Computed values

## Cu2ZnO4 (I41/amd)
r²SCAN results
peak center of the strongest Raman line: 670 cm-1
strongest Raman peak area as % of total spectral area: 78
Raman scattering efficiency of the most intense mode: 9100 ×10⁻⁹ per cm per sr
Raman efficiency (total): 12000 ×10⁻⁹ per cm per sr
mean ε_∞: 7.57

## InGaTeO6 (P-31c), holes
r²SCAN + SOC results
remark: The holes are so heavy that they may hop rather than move in bands, which the calculation assumes
thermoelectric power (TEP) at 900 K with doping of 1e+18 per cubic centimetre: 922 μV K⁻¹
thermoelectric power (TEP) at 900 K with doping of 1e+19 per cubic centimetre: 724 μV K⁻¹
thermoelectric power (TEP) at 900 K with doping of 1e+20 per cubic centimetre: 526 μV K⁻¹
thermoelectric power (TEP) at 900 K with doping of 1e+21 per cubic centimetre: 327 μV K⁻¹

## BiAlF6 (R-3), electrons
HSE06 + SOC results
remark: The electrons are so heavy that they may hop rather than move in bands, which the calculation assumes
thermoelectric power (TEP) at 900 K with doping of 1e+18 per cubic centimetre: -830 μV K⁻¹
thermoelectric power (TEP) at 900 K with doping of 1e+19 per cubic centimetre: -632 μV K⁻¹
thermoelectric power (TEP) at 900 K with doping of 1e+20 per cubic centimetre: -433 μV K⁻¹
thermoelectric power (TEP) at 900 K with doping of 1e+21 per cubic centimetre: -231 μV K⁻¹

## RbBO2 (R-3c, no. 167)
r²SCAN results
maximum phonon frequency: 1538 cm-1
average phonon wavenumber: 491 cm-1
Debye temperature from the first moment of the phonon density of states: 942 K
largest gap in the phonon spectrum: 181 cm-1
zero-point energy correction: 91.3 meV per atom
specific heat at constant volume at 298 K: 0.515 J/g·K

## B2 ScCo, Sc 2p, reference: scandium, in space group 194
r²SCAN results
BE relative to E_F: 398.06 eV
BE shift: -0.24 eV
core-level shift excluding final-state screening: -0.82 eV
core-level shift due to final-state effects: 0.57 eV

## Sr2ZnSbP (P21/m)
r²SCAN+rVV10 results
root mean square displacement (RMSD) of Sb along the crystallographic a axis at 298 K: 0.114 Å
rms displacement of Sb along the b axis at 298 K: 0.092 Å
square root of the c-axis mean-square displacement (MSD) of Sb at 298 K: 0.120 Å
root mean square displacement (RMSD) of P along the crystallographic a axis at 298 K: 0.105 Å
rms displacement of P along the b axis at 298 K: 0.098 Å
square root of the c-axis mean-square displacement (MSD) of P at 298 K: 0.111 Å

## α-NaFeO2-type SrHfN2, conduction-band electrons
HSE06 + SOC results
maximum S²σ/τ at 300 K: 9.7 ×10¹⁰ W/(m K² s)
maximum S²σ/τ at 600 K: 27 ×10¹⁰ W/(m K² s)
maximum S²σ/τ at 900 K: 48 ×10¹⁰ W/(m K² s)

## Sr4OI6 (P63mc, no. 186)
r²SCAN+rVV10 results
mean vibrational wavenumber of the Sr sublattice: 105 cm-1
mean vibrational wavenumber of the O sublattice: 328 cm-1
mean vibrational wavenumber of the I sublattice: 73 cm-1